DFT results

Compound	Space group	System	Theory	Remark	Result
As2Se3	C2/m	Si on Se's site, on the 4i site with 3 As neighbours at a mean 2.64 Å, with the pure elements as reservoirs	rev-vdW-DF2 with HSE06 band edges	not checked against measurements	formation energy ΔEf with the Fermi level at the center of the bandgap 1.42 eV; most stable charge state with the Fermi level at midgap -2 e
Mg₃CdTe₄	#215	manganese substitutional on cadmium (Mn(Cd)), an ordered alloy, with the pure elements as reservoirs	r2SCAN+rVV10 with HSE06 band edges	not checked against measurements	formation energy ΔEf with the Fermi level at the center of the bandgap -0.12 eV; most stable charge state with the Fermi level at midgap 0.00 e
hexagonal La₂O₃	#164	fluorine at an interstitial site (Fᵢ), with the pure elements as reservoirs	hybrid DFT (HSE06)	a lower state may be missing; not checked against measurements	formation energy ΔEf with the Fermi level at the center of the bandgap -3.14 eV; most stable charge state with the Fermi level at midgap -1 e; charge-state -1 formation energy (EF at the VB maximum) -0.50 eV
cubic diamond (C)	-	manganese at an interstitial site (Mnᵢ), with the pure elements as reservoirs	rev-vdW-DF2 with HSE06 band edges	a lower state may be missing; not checked against measurements	formation energy ΔEf with the Fermi level at the center of the bandgap 14.27 eV; most stable charge state with the Fermi level at midgap 0.00 e
polar orthorhombic ZrO₂	-	silver substitutional on zirconium (Ag(Zr)), with the pure elements as reservoirs	hybrid DFT (HSE06)	a hybrid suits this metal reservoir poorly; not checked against measurements	formation energy ΔEf with the Fermi level at the center of the bandgap 10.84 eV; most stable charge state with the Fermi level at midgap -3 e; charge-state +1 formation energy (EF at the VB maximum) 13.02 eV; charge-state 0 formation energy (EF at the VB maximum) 13.63 eV; charge-state -1 formation energy (EF at the VB maximum) 14.73 eV; charge-state -2 formation energy (EF at the VB maximum) 16.46 eV
wurtzite CdS	#186	copper at an interstitial site (Cuᵢ), with the pure elements as reservoirs	rev-vdW-DF2 with HSE06 band edges	a lower state may be missing; not checked against measurements	formation energy ΔEf with the Fermi level at the center of the bandgap 0.72 eV; most stable charge state with the Fermi level at midgap 1 e
cubic SrTiO3	Pm-3m	La on Ti's site, with the pure elements as reservoirs	hybrid DFT (HSE06)	a hybrid suits this metal reservoir poorly; not checked against measurements	formation energy ΔEf with the Fermi level at the center of the bandgap 4.21 eV; most stable charge state with the Fermi level at midgap -1 e; charge-state +1 formation energy (EF at the VB maximum) 3.96 eV; charge-state -1 formation energy (EF at the VB maximum) 5.88 eV
BiSbTe₃	#10	hafnium substitutional on bismuth (Hf(Bi)), an ordered alloy, with the pure elements as reservoirs	r2SCAN+rVV10 with HSE06 band edges	an unsure finite-size correction; not checked against measurements	formation energy ΔEf with the Fermi level at the center of the bandgap -1.70 eV; most stable charge state with the Fermi level at midgap 1 e
zinc-blende InP	-	zinc substitutional on indium (Zn(In)), with the pure elements as reservoirs	rev-vdW-DF2 with HSE06 band edges	not checked against measurements	formation energy ΔEf with the Fermi level at the center of the bandgap 0.12 eV; most stable charge state with the Fermi level at midgap -1 e
bixbyite Y₂O₃	-	vanadium substitutional on yttrium, on the 24d site with 6 O neighbours at a mean 2.28 Å, with the pure elements as reservoirs	r2SCAN with HSE06 band edges	not checked against measurements	formation energy ΔEf with the Fermi level at the center of the bandgap 3.82 eV; most stable charge state with the Fermi level at midgap 1 e
diamond cubic Si	-	potassium substitutional (K(Si)), with the pure elements as reservoirs	rev-vdW-DF2 with HSE06 band edges	not converged with the cell's size; not checked against measurements	formation energy ΔEf with the Fermi level at the center of the bandgap 4.25 eV; most stable charge state with the Fermi level at midgap 0.00 e
corundum-type Ga₂O₃	-	silicon at an interstitial site (Siᵢ), with the pure elements as reservoirs	rev-vdW-DF2 with HSE06 band edges	a lower state may be missing; an unsure finite-size correction; not checked against measurements	formation energy ΔEf with the Fermi level at the center of the bandgap -2.13 eV; most stable charge state with the Fermi level at midgap 4 e
3R-MoS₂	#160	tantalum at an interstitial site (Taᵢ), with the pure elements as reservoirs	hybrid DFT (HSE06)	a lower state may be missing; a hybrid suits this metal reservoir poorly; not checked against measurements	formation energy ΔEf with the Fermi level at the center of the bandgap 2.94 eV; most stable charge state with the Fermi level at midgap 2 e; charge-state +3 formation energy (EF at the VB maximum) 1.16 eV; charge-state +2 formation energy (EF at the VB maximum) 1.60 eV; charge-state +1 formation energy (EF at the VB maximum) 2.33 eV; charge-state 0 formation energy (EF at the VB maximum) 3.51 eV
rutile TiO₂	-	nickel at an interstitial site (Niᵢ), with the pure elements as reservoirs	r2SCAN with HSE06 band edges	a lower state may be missing; not checked against measurements	formation energy ΔEf with the Fermi level at the center of the bandgap -0.57 eV; most stable charge state with the Fermi level at midgap 2 e
cuprite (Cu₂O)	-	silicon substitutional on copper (Si(Cu)), with the pure elements as reservoirs	hybrid DFT (HSE06)	not checked against measurements	formation energy ΔEf with the Fermi level at the center of the bandgap 0.71 eV; most stable charge state with the Fermi level at midgap 1 e; charge-state +2 formation energy (EF at the VB maximum) -0.32 eV; charge-state +1 formation energy (EF at the VB maximum) -0.30 eV
GeSi₃	#115	boron substitutional on germanium (B(Ge)), an ordered alloy, with the pure elements as reservoirs	rev-vdW-DF2 with HSE06 band edges	not checked against measurements	formation energy ΔEf with the Fermi level at the center of the bandgap 0.31 eV; most stable charge state with the Fermi level at midgap -1 e
wurtzite CdSe	-	silver substitutional on cadmium (Ag(Cd)), with the pure elements as reservoirs	rev-vdW-DF2 with HSE06 band edges	not checked against measurements	formation energy ΔEf with the Fermi level at the center of the bandgap 1.74 eV; most stable charge state with the Fermi level at midgap -1 e
HfZrO₄	#65	magnesium substitutional on hafnium (Mg(Hf)), with the pure elements as reservoirs	hybrid DFT (HSE06)	a hybrid suits this metal reservoir poorly; not checked against measurements	formation energy ΔEf with the Fermi level at the center of the bandgap 4.32 eV; most stable charge state with the Fermi level at midgap -2 e; charge-state +2 formation energy (EF at the VB maximum) 6.79 eV; charge-state +1 formation energy (EF at the VB maximum) 7.25 eV; charge-state -2 formation energy (EF at the VB maximum) 9.64 eV
cubic ZnTe	-	nickel substitutional on zinc (Ni(Zn)), with the pure elements as reservoirs	hybrid DFT (HSE06)	a hybrid suits this metal reservoir poorly; not checked against measurements	formation energy ΔEf with the Fermi level at the center of the bandgap 0.61 eV; most stable charge state with the Fermi level at midgap -1 e; charge-state 0 formation energy (EF at the VB maximum) 0.79 eV; charge-state -1 formation energy (EF at the VB maximum) 1.78 eV
2H-WSe₂	#194	magnesium substitutional on tungsten (Mg(W)), with the pure elements as reservoirs	rev-vdW-DF2 with HSE06 band edges	not checked against measurements	formation energy ΔEf with the Fermi level at the center of the bandgap 2.06 eV; most stable charge state with the Fermi level at midgap -1 e
α-AlF₃	-	ruthenium at an interstitial site (Ruᵢ), with the pure elements as reservoirs	r2SCAN with HSE06 band edges	a lower state may be missing; not checked against measurements	formation energy ΔEf with the Fermi level at the center of the bandgap 6.29 eV; most stable charge state with the Fermi level at midgap 1 e
ceria (CeO₂)	#225	aluminum substitutional on cerium (Al(Ce)), with the pure elements as reservoirs	rev-vdW-DF2 with HSE06 band edges	not checked against measurements	formation energy ΔEf with the Fermi level at the center of the bandgap 5.35 eV; most stable charge state with the Fermi level at midgap -1 e
rhombohedral YOF	#166	phosphorus substitutional on yttrium (P(Y)), with the pure elements as reservoirs	rev-vdW-DF2 with HSE06 band edges	not checked against measurements	formation energy ΔEf with the Fermi level at the center of the bandgap 6.09 eV; most stable charge state with the Fermi level at midgap 2 e
zinc-blende AlSb	-	germanium substitutional on aluminum (Ge(Al)), with the pure elements as reservoirs	hybrid DFT (HSE06)	not checked against measurements	formation energy ΔEf with the Fermi level at the center of the bandgap 1.28 eV; most stable charge state with the Fermi level at midgap 1 e; charge-state +1 formation energy (EF at the VB maximum) 0.40 eV; charge-state 0 formation energy (EF at the VB maximum) 1.59 eV; charge-state -1 formation energy (EF at the VB maximum) 3.13 eV